Computed values

compound & symmetry & case & functional & remark & result \\
\hline
ordered Hf0.5Zr0.5O2 & Pc, monoclinic & Sr-on-Hf substitution, net magnetization 1 μB (q = -1), 0 μB (q = -2) & HSE06 & one charge is never the lowest (negative U); such energies were too low in their lab check & vertical emission energy if radiative (electron capture at charge -1) 2.93 eV \\
clean Co(0001) & - & Cl atom (bonded to Al, and to Co of the surface; one of 3 alike) of intact adsorbed AlCl3, coverage = 1.19/nm2 & RPBE ΔSCF on r²SCAN+rVV10 geometries & its lab check passed, but had no case like this; at best metastable, as a reacted form is lower & core-level Cl 2p3/2 binding energy (from the Fermi level, calibrated to one measured line) 198.66 eV \\
Si3H8 on Si-terminated Mo3Si(110) with 5.9 I atoms per nm² preadsorbed & - & 1.35 nm² of surface per periodic cell & RPBE//rev-vdW-DF2 & the same calculation in rev-vdW-DF2 missed its lab check on clean surfaces; it may split as it lands; it binds differently on the clean surface & change in adsorption energy from the clean surface (positive if weaker) 1.16 eV \\
GaAlAs2 (P-4m2) with a substitutional Cd concentration of 6.8×10²⁰/cm³ (6.25% of Ga lattice sites) & - & neutral dopants arranged periodically in an ordered alloy, fixed undoped r2SCAN cell, without spin-orbit interaction & LAK on r²SCAN geometries & the same calculation in HSE06 missed its lab check & rise of the absorption edge 0.189 eV; optical effective mass of the holes 0.537 m_e; unscreened plasma energy 1.33 eV \\
single interstitial Sn atom in a-WSi2 & - & optimized from starting points in the largest free-volume pockets, avg. over sites & RPBE on r²SCAN geometries & the same calculation in r2SCAN missed its lab check; a learned potential made the glass; a lower path may be missing; single hops understate the barrier to diffusion & barrier of the easiest single hop 0.94 eV; solution energy at the easiest hop's saddle (against bulk Sn) 2.16 eV \\
precursor complex in the gas-phase ligand metathesis of HfHI3 with BH3 giving HfH2I2 and BH2I & - & singlet spin state & ωB97X-D3(BJ) & - & B-I distance (bond that the reaction forms) 4.02 Å; B-I Mayer bond order (bond that the reaction forms) 0.00 \\
zincblende InP & F-43m, cubic & Na-on-In substitution, net magnetization 0 μB (q = 0), 1 μB (q = -1) & r2SCAN & the spin is unsure; one vibration describes it poorly; one charge would lose its carrier to a band; from an extrapolated curve; such barriers missed their lab check, and real ones can be far lower & classical capture barrier from the configuration-coordinate curves (hole capture at charge -1) 0.47 eV \\
In-Ga-O in the amorphous phase (In:Ga at. ratio 3:1) & - & O atom (bonded to 2 In and 1 Ga; to 4 In without the defect; 2.30 Å from the defect) at an O vacancy with one H 2.3 Å away (charge -1; as H on metal; the missing O was bonded to 4 In; the metals nearest to the vacant site are Ga at 1.6 Å, In at 2.2 Å, In at 2.3 Å, In at 2.6 Å and In at 3.7 Å) & r2SCAN & not checked against measurements; a learned potential made the glass; it may ionize in a larger cell; metals trap two of the electrons, and in HSE06 such forms are almost never as stable as charge +1; without the cell's charged background, about 0.2 eV higher per unit of positive charge; with the core hole its sign may differ & initial-state O 1s binding-energy shift (relative to its element's mean in the defect-free film) -0.29 eV; initial-state O 1s binding-energy shift (relative to the same atom without the defect) -0.14 eV \\
bond cleavage in HCHO* yielding CH2* and O* on the (110) facet of Mo after preadsorption of 2.3 C5H4Et per nm² & - & 1.75 nm² of surface per periodic cell & optB88-vdW//rev-vdW-DF2 & the same calculation in rev-vdW-DF2 missed its lab check on clean surfaces' barriers; any barrier to entering the layer is left out & energy of the transition state relative to the gas-phase reactant -1.85 eV \\
α-cristobalite SiO2(101) surface with 4.9 NH2 groups per nm² & - & O atom (bonded to N and Si of the surface) of reacted atomic O (turned into H2NO (with NH2 from the slab, on Si)), coverage = 0.61/nm2 & PBEsol ΔSCF on r²SCAN+rVV10 geometries & its lab check passed, but had no case like this; one of several forms of this termination; the surface is metastable, as it has a lower form; other products may be lower & core-level O 1s binding energy (from the vacuum level of the adsorbate-free surface, calibrated to one measured line) 537.23 eV; core-level O 1s binding-energy shift (relative to the substrate's own line) 0.88 eV \\
amorphous oxide with a metal composition of In:Ga:Zn = 4:1:1 & - & O atom (bonded to 4 In; 3.94 Å from the defect) at an O vacancy holding two H (charge 0; as two H on metals; the missing O was bonded to 4 In; nearest metals In at 2.1 Å, In at 2.2 Å, In at 2.3 Å, In at 2.4 Å and Ga at 3.2 Å) & HSE06 on r²SCAN geometries & such values missed their lab check; a learned potential made the glass & quadrupole coupling C_Q of ¹⁷O 1.77 MHz \\
(2×1)-reconstructed Si0.5Ge0.5(100) surface with each dimer atom terminated by one hydrogen atom & - & etch step (*Ge)(*GeH)(*Si)SiH → the surface without it + SiH2(g) (SiH2 leaving, with its neighbour's H), at the Si that starts bonded to H at 1.49, Si at 2.36, Ge at 2.40 and Ge at 2.45 Å, whose 2.40 Å bond breaks, whose 2.36 Å bond breaks, whose 2.45 Å bond breaks, 1.22 nm² cell & HSE06-D3(BJ)//r²SCAN+rVV10 & its k-points omit Γ, so the gap may be too wide; one random arrangement of the alloy & theoretical gap of the thin slab with its surface states (before the step) 2.07 eV; highest occupied level of the slab (before the step, relative to vacuum) -5.26 eV; lowest unoccupied level of the slab (before the step, relative to vacuum) -3.19 eV \\